{"compound": "amorphous InGaZnO4 of low density (5.53 g/cm³)", "system": "O atom (bonded to 2 Ga and 1 Zn at 1.83 to 1.93 Å), defect-free, quenched sample 1", "method": "LAK on r2SCAN geometries", "remark": "such values missed their lab check; a learned potential made the glass", "quadrupole coupling C_Q of ¹⁷O [MHz]": 5.13}
{"compound": "amorphous In-Ga-Zn oxide (In:Ga:Zn = 10:1:1)", "system": "O atom (bonded to 2 In and 1 Ga; 3.20 Å from the defect) at interstitial H (charge +1; as a hydroxyl; nearest metals In at 2.6 Å, In at 2.6 Å, In at 3.0 Å, In at 3.1 Å and In at 3.2 Å)", "method": "HSE06 on r2SCAN geometries", "remark": "such values missed their lab check; a learned potential made the glass; includes a lasting rearrangement of the glass", "quadrupole coupling C_Q of ¹⁷O [MHz]": 5.66}
{"compound": "amorphous indium gallium oxide with an atomic In:Ga ratio of 2:1", "system": "O atom (bonded to 1 In and 2 Ga at 1.89 to 2.18 Å), defect-free, melt-quenched sample 1", "method": "HSE06 on r2SCAN geometries", "remark": "such values missed their lab check; a learned potential made the glass", "quadrupole coupling C_Q of ¹⁷O [MHz]": 6.01}
{"compound": "amorphous indium zinc oxide with an atomic In:Zn ratio of 1:5", "system": "O atom (bonded to 1 In and 3 Zn; 2.34 Å from the defect) at interstitial H (charge -1; as a hydroxyl; nearest metals Zn at 2.4 Å, Zn at 2.5 Å, Zn at 2.5 Å, Zn at 2.5 Å and Zn at 2.6 Å)", "method": "DFT-r2SCAN", "remark": "such values missed their lab check; a learned potential made the glass; it may ionize in a larger cell; metals trap two of the electrons, and in HSE06 such forms are almost never as stable as charge +1", "quadrupole coupling C_Q of ¹⁷O [MHz]": 2.27, "field-gradient asymmetry η": 0.78}
{"compound": "amorphous In-Zn oxide (In:Zn = 1:1)", "system": "O atom (bonded to 2 In and 2 Zn at 1.97 to 2.22 Å), defect-free, quenched sample 2", "method": "LAK on r2SCAN geometries", "remark": "such values missed their lab check; a learned potential made the glass", "quadrupole coupling C_Q of ¹⁷O [MHz]": -1.55}
{"compound": "amorphous indium gallium oxide with an atomic In:Ga ratio of 3:1", "system": "O atom (bonded to 1 In and 2 Ga at 1.85 to 2.19 Å), defect-free, melt-quenched sample 4", "method": "r2SCAN with semicore states", "remark": "such values missed their lab check; a learned potential made the glass", "quadrupole coupling C_Q of ¹⁷O [MHz]": -4.86}
{"compound": "amorphous multicomponent oxide with In, Ga and Zn cations in a mole ratio of 1:2:1", "system": "O atom (neighbours Ga at 1.81 Å (which has 4 O), Zn at 1.94 Å (5 O), Zn at 2.10 Å (4 O); 3.42 Å from the defect) at interstitial H (charge -1; as H on metal; nearest metals Zn at 1.8 Å, In at 1.9 Å, Zn at 2.8 Å, Ga at 3.0 Å and Zn at 3.2 Å)", "method": "DFT-r2SCAN", "remark": "such values missed their lab check; a learned potential made the glass; usually not the lowest form at this charge; includes a lasting rearrangement of the glass; the sign means little, as η is near 1", "quadrupole coupling C_Q of ¹⁷O [MHz]": 3.99, "field-gradient asymmetry η": 0.90}
{"compound": "amorphous multicomponent oxide with In, Ga and Zn cations in a mole ratio of 3:1:1", "system": "O atom (neighbours In at 2.08 Å (which has 6 O), In at 2.17 Å (5 O), In at 2.18 Å (4 O); 2.82 Å from the defect) at an O vacancy (charge 0; the missing O was bonded to 3 In; nearest metals In at 1.9 Å, In at 1.9 Å, In at 2.0 Å, Ga at 3.5 Å and In at 3.8 Å)", "method": "HSE06 on r2SCAN geometries", "remark": "such values missed their lab check; a learned potential made the glass", "quadrupole coupling C_Q of ¹⁷O [MHz]": 5.47, "field-gradient asymmetry η": 0.63}
{"compound": "amorphous multicomponent oxide with In, Ga and Zn cations in a mole ratio of 3:2:1", "system": "O atom (bonded to 3 Ga at 1.88 to 1.93 Å), defect-free, melt-quenched sample 1", "method": "HSE06 on r2SCAN geometries", "remark": "such values missed their lab check; a learned potential made the glass", "quadrupole coupling C_Q of ¹⁷O [MHz]": 5.56}
{"compound": "amorphous In-Zn oxide (In:Zn = 5:1)", "system": "O atom (bonded to 3 In; 3.26 Å from the defect) at interstitial H (charge -1; as H on metal; nearest metals In at 1.9 Å, In at 1.9 Å, In at 2.1 Å, In at 3.0 Å and In at 3.2 Å)", "method": "DFT-r2SCAN", "remark": "such values missed their lab check; a learned potential made the glass; usually not the lowest form at this charge", "quadrupole coupling C_Q of ¹⁷O [MHz]": 5.13, "field-gradient asymmetry η": 0.36}
{"compound": "amorphous indium gallium oxide with an atomic In:Ga ratio of 1:1", "system": "O atom (bonded to 1 In and 2 Ga; 3.51 Å from the defect) at an O vacancy (charge 0; the missing O was bonded to 2 In and 1 Ga; nearest metals Ga at 1.7 Å, In at 1.9 Å, In at 2.0 Å, Ga at 3.7 Å and In at 3.7 Å)", "method": "LAK on r2SCAN geometries", "remark": "such values missed their lab check; a learned potential made the glass; the structure isn't a minimum in HSE06", "quadrupole coupling C_Q of ¹⁷O [MHz]": 4.90}
{"compound": "amorphous gallium zinc oxide with an atomic Ga:Zn ratio of 5:1", "system": "O atom (bonded to 1 Ga and 2 Zn; 2.68 Å from the defect) at an O vacancy holding one H (charge -1; as H on metal; the missing O was bonded to 2 Ga and 1 Zn; nearest metals Ga at 1.2 Å, Ga at 1.8 Å, Zn at 2.5 Å, Ga at 3.3 Å and Ga at 3.3 Å)", "method": "DFT-r2SCAN", "remark": "such values missed their lab check; a learned potential made the glass; metals trap two of the electrons, and in HSE06 such forms are almost never as stable as charge +1", "quadrupole coupling C_Q of ¹⁷O [MHz]": 5.63, "field-gradient asymmetry η": 0.23}
{"compound": "amorphous indium zinc oxide with an atomic In:Zn ratio of 1:3", "system": "O atom (bonded to 4 In; 3.81 Å from the defect) at an O vacancy (charge 0; the missing O was bonded to 2 In and 2 Zn; nearest metals Zn at 1.6 Å, Zn at 1.8 Å, In at 1.9 Å, In at 2.8 Å and Zn at 2.9 Å)", "method": "LAK on r2SCAN geometries", "remark": "such values missed their lab check; a learned potential made the glass", "quadrupole coupling C_Q of ¹⁷O [MHz]": 3.32}
{"compound": "amorphous multicomponent oxide with In, Ga and Zn cations in a mole ratio of 5:1:6", "system": "O atom (bonded to 2 In and 2 Zn; 2.94 Å from the defect) at an O vacancy holding one H (charge -1; as H on metal; the missing O was bonded to 3 In; nearest metals In at 1.9 Å, In at 2.2 Å, In at 2.4 Å, In at 2.5 Å and Ga at 3.6 Å)", "method": "HSE06 on r2SCAN geometries", "remark": "such values missed their lab check; a learned potential made the glass; it may ionize in a larger cell; metals trap two of the electrons, and in HSE06 such forms are almost never as stable as charge +1; includes a lasting rearrangement of the glass", "quadrupole coupling C_Q of ¹⁷O [MHz]": -1.48}
{"compound": "amorphous indium gallium oxide with an atomic In:Ga ratio of 1:5", "system": "O atom (bonded to 2 In and 1 Ga; 2.73 Å from the defect) at an O vacancy holding one H (charge -1; as H on metal; the missing O was bonded to 3 Ga; nearest metals Ga at 1.8 Å, Ga at 1.9 Å, Ga at 2.2 Å, Ga at 3.3 Å and Ga at 3.9 Å)", "method": "HSE06 on r2SCAN geometries", "remark": "such values missed their lab check; a learned potential made the glass; metals trap two of the electrons, and in HSE06 such forms are almost never as stable as charge +1", "quadrupole coupling C_Q of ¹⁷O [MHz]": 5.97}
{"compound": "amorphous multicomponent oxide with In, Ga and Zn cations in a mole ratio of 4:1:1", "system": "O atom (bonded to 3 In and 1 Zn; 2.46 Å from the defect) at an O vacancy holding two H (charge +2; as one H on metal and a hydroxyl; the missing O was bonded to 3 In and 1 Ga; nearest metals In at 2.2 Å, In at 2.2 Å, In at 2.3 Å, Ga at 2.4 Å and In at 3.1 Å)", "method": "DFT-r2SCAN", "remark": "such values missed their lab check; a learned potential made the glass", "quadrupole coupling C_Q of ¹⁷O [MHz]": 3.46, "field-gradient asymmetry η": 0.45}